Q: What does r²SCAN give for Ir₂Ni₈Co in No. 12?
A: The net spin moment is 0.8 μB per atom.

Task: estimate the r²SCAN result for Cr₂FeTe₄ in No. 12.
Answer: net spin moment 1.4 μB per atom

Task: estimate the r²SCAN result for RuCo₂Hf₃ in No. 123.
Answer: net spin moment 0.3 μB per atom

Q: What does r2SCAN+rVV10 give for C₂₀H₂₀Cl₄CuN₁₄ in No. 2?
A: The net spin moment is 0.0 μB per atom.

Q: What does r²SCAN give for Nb₃YBa₄O₁₂ in No. 229?
A: The net spin moment is 0.1 μB per atom.

Q: What does r2SCAN+U give for IrCoAcO₆ in No. 149?
A: The net spin moment is 0.0 μB per atom.

Q: What does r²SCAN give for AlRh₅Ti₄ in No. 123?
A: The net spin moment is 0.0 μB per atom.

Task: estimate the r2SCAN+rVV10 result for EuCuScTe3 in Cmcm.
Answer: net spin moment 1.2 μB per atom

Q: What does r²SCAN give for VCrFeSi in F-43m?
A: The net spin moment is 0.2 μB per atom.

Task: estimate the r²SCAN result for KOs2O6 in P-1.
Answer: net spin moment 0.0 μB per atom

Q: What does r²SCAN give for MgSr₂SbO₆ in No. 225?
A: The net spin moment is 0.1 μB per atom.

Q: What does r²SCAN give for HgYbO₂ in No. 166?
A: The net spin moment is 0.0 μB per atom.

Q: What does r2SCAN+rVV10 give for C22H16CoN14S2 in P-1?
A: The net spin moment is 0.1 μB per atom.

Q: What does r2SCAN+rVV10 give for PdLa₆Te₂ in No. 189?
A: The net spin moment is 0.0 μB per atom.

Q: What does r²SCAN give for Al₄CoCe in No. 51?
A: The net spin moment is 0.2 μB per atom.

Q: What does r2SCAN+U give for V₂Al₄O₉ in No. 165?
A: The net spin moment is 0.0 μB per atom.

Q: What does r²SCAN give for FeCo3Ir4 in I4/mmm?
A: The net spin moment is 0.0 μB per atom.

Q: What does r2SCAN+U give for FeBaF₅ in No. 15?
A: The net spin moment is 0.0 μB per atom.

Task: estimate the r2SCAN+rVV10 result for RbLiNpTe3 in Cmcm.
Answer: net spin moment 0.0 μB per atom

Q: What does r2SCAN+rVV10 give for Ce₃NaRb₄Te₈ in No. 166?
A: The net spin moment is 0.0 μB per atom.

Q: What does r2SCAN+U+rVV10 give for CrIn₃Tl₃Br₈ in No. 12?
A: The net spin moment is 0.0 μB per atom.

Task: estimate the r2SCAN+U result for rubidium cobalt fluoride in No. 221.
Answer: net spin moment 0.0 μB per atom

Task: estimate the r²SCAN result for Mn₈Zr₃Si in No. 8.
Answer: net spin moment 0.0 μB per atom

Q: What does r²SCAN give for Ga₆CoBa in No. 123?
A: The net spin moment is 0.0 μB per atom.